ωB97M-V//r²SCAN+rVV10 run on fluorinated rutile SnO2(110) (9.3 F/nm²), reaction Sn* + 4 F* + 2 NH3(g) → Sn vacancy + SnF2(NH2)2(g) + 2 HF(g) at a top Sn atom (originally bonded to 5 O and 1 F), 1.29 nm² cell (remark: r2SCAN+rVV10 missed its lab check on which materials etch; sensitive to the slab's thickness) finished: overall reaction energy per atom removed = 6.66 eV
PBEsol ΔSCF on r²SCAN geometries run on hexagonal La2O3 [P-3m1, #164], pair made of Si on the La site and an O vacancy defect, charge +1, on the O site with 4 La at 2.37 to 2.45 Å, atom: O with 1 Si at 1.71 Å and 3 La at 2.57 to 2.68 Å, 1.7 Å from the defect (remark: such values missed their lab check) finished: core-level O 1s binding-energy shift (relative to the same site in the perfect crystal) = 0.65 eV, core-level O 1s binding-energy shift (relative to the mean over O's sites in the perfect crystal) = 0.78 eV
r²SCAN on r²SCAN+rVV10 geometries run on amorphous MgSiO3, reaction Si-O + HCl → Si-Cl + H-O of one molecule with one Si-O bond, lowest found in a search over such bonds (remark: the same calculation in r2SCAN+rVV10 missed its lab check on reaction energies; a learned potential made the glass; the search is unsure in glasses with a metal) finished: reaction energy (from the free gas and the empty glass, negative if favourable) = 0.48 eV
rev-vdW-DF2 run on elementary step HCOOH(ad) → HCOO(ad) + H(ad) on acac-modified Rh(211) (ligand density 1.7 nm⁻²), 1.78 nm² cell, acac: acetylacetonate (remark: this method missed its lab check on clean surfaces' barriers) finished: activation barrier from the adsorbed reactant = 0.29 eV, reverse activation barrier from the separately adsorbed products = 1.18 eV
r2SCAN meta-GGA run on non-crystalline Ga-Zn oxide of metal composition Ga:Zn = 1:2, O atom (bonded to 1 Ga and 2 Zn; 3.11 Å from the defect) at interstitial H (charge +1; as a hydroxyl; nearest metals Zn at 2.3 Å, Zn at 2.5 Å, Ga at 2.6 Å, Zn at 2.8 Å and Ga at 2.9 Å) (remark: such values missed their lab check; a learned potential made the glass; includes a lasting rearrangement of the glass) finished: quadrupole coupling C_Q of ¹⁷O = 5.53 MHz, field-gradient asymmetry η = 0.08
BEEF-vdW + harmonic transition-state theory on rescaled rev-vdW-DF2 geometries and vibrations run on F migration toward the interior of Ti5Si3 at its Si/Ti-terminated (0001) facet, the most weakly bound atom of an adsorbed layer of 4.2 F atoms/nm² (2 per cell), with the others left on the surface, from its most stable site on the surface to that up to 2.15 Å deep (remark: not checked against measurements; the saddle leads to a state with another adatom moved) finished: log10 of the rate constant in s⁻¹ (200 °C) = -5.0, log10 of the rate constant in s⁻¹ (300 °C) = -2.0, log10 of the rate constant in s⁻¹ (400 °C) = 0.2
r2SCAN meta-GGA run on Ni3Si [Pm-3m, #221], Rh on the Si site finished: Bader charge of Rh = -0.26 e, magnetic moment of Rh = 0.88 μB, relaxation volume = 5.5 Å³, shortest Rh-Ni distance = 2.50 Å
PBEsol ΔSCF on r²SCAN+rVV10 geometries run on bare, unpassivated (110) RuAl, Co atom (bonded to 4 C and Co, and to 2 Al of the surface) of intact adsorbed dicobalt hexacarbonyl tert-butylacetylene, coverage 1.00 per nm² (remark: its lab check passed, but had no case like this; partly dissociated, with a bond stretched by over 18%; its calibration, in a metal, may not carry over; at best metastable, as a reacted form is lower; less sure for a transition metal in a compound) finished: core-level Co 2p3/2 binding energy (from the Fermi level, calibrated to one measured line) = 778.94 eV
LAK on r²SCAN geometries run on non-crystalline Ga-Zn oxide of metal composition Ga:Zn = 5:1, Ga atom (bonded to 5 O; 3.42 Å from the defect) at an O vacancy (charge +2; the missing O was bonded to 3 Ga; nearest metals Ga at 1.5 Å, Ga at 2.0 Å, Ga at 2.8 Å, Ga at 3.0 Å and Ga at 3.4 Å) (remark: such values missed their lab check; a learned potential made the glass) finished: quadrupole coupling C_Q of ⁷¹Ga = 8.8 MHz
RPBE//r²SCAN+rVV10 run on otherwise H-covered Ge(001)-2×1, reaction Cl* + H* → HCl(g) (recombinative desorption) at facing atoms of two dimer rows (Ge-Cl and Ge-H), 2.56 nm² cell (remark: r2SCAN+rVV10 missed its lab check on barriers; a spin crossing wasn't calculated; a state with two lone dangling bonds may have a lower, spin-polarized form; no saddle was found) finished: activation barrier = 1.89 eV
HSE06 hybrid DFT run on diamond cubic Si [Fd-3m], Au on Si's site next to In on Si's site, charge -1, spin 1/2, about Cs symmetry, nucleus: Si with 4 Si at 2.35 to 2.37 Å, 2.36 Å from the atom with the most spin, mean of 2 alike finished: net spin on the atom (in its Voronoi cell) = 0.036 electrons, net s spin on the atom (in its PAW sphere) = 0.002 electrons, net p spin on the atom (in its PAW sphere) = 0.009 electrons, net d spin on the atom (in its PAW sphere) = 0.003 electrons
r²SCAN+rVV10//rev-vdW-DF2 run on dissociation of adsorbed Al(CH3)Cl2 into adsorbed Al(CH3)Cl and Cl on Al/Co-terminated CoAl(110) with 13.2 preadsorbed Al atoms per nm², 0.91 nm² cell (remark: the same calculation in rev-vdW-DF2 missed its lab check on clean surfaces' barriers; a bond is so stretched that an adsorbate may be little more than its pieces; the saddle has no imaginary mode on a rigid slab; the slab's lower magnetic state isn't used; a reactant or product has no intact minimum; further bonds break past the saddle) finished: activation barrier from the adsorbed reactant = 0.28 eV
rev-vdW-DF2 run on reaction SiH2Cl2* → SiHCl2* + H* on Si-terminated IrSi(011) (axes b < a < c) precovered with 4.4 PF3 per nm², 1.57 nm² cell finished: Si-H distance in the transition state (breaking bond) = 1.63 Å, magnitude of the transition state's imaginary frequency (rigid slab) = 80 cm-1, net Bader charge on the adsorbate in the transition state = 0.07 e, zero-point correction to the forward barrier = -0.02 eV
ωB97X-D3(BJ) run on gaseous Sn(dmae)2, name: bis(2-dimethylaminoethoxo)tin finished: zero-point energy = 7.938 eV
PBEsol on HSE06 geometries run on zinc-blende GaAs [F-43m, #216], pair made of an As antisite on the Ga site and Te on the As site, charge 0, spin 1/2, about C3v symmetry, nucleus: As with 3 As at 2.51 Å, part of the defect and with the most spin finished: quadrupole coupling eQVzz/h of ⁷⁵As = -171 MHz, net spin on the atom (in its Voronoi cell) = 0.284 electrons
RPBE on r²SCAN geometries run on HfB2 [P6/mmm, #191], Co on the Hf site, rich limits set by the pure elements or spontaneous vacancies, ignoring other compounds (remark: not checked against measurements; may not be converged with the cell's size) finished: solution energy (Hf-rich, Co from bulk Co) = 4.24 eV, solution energy (B-rich, Co from bulk Co) = 1.31 eV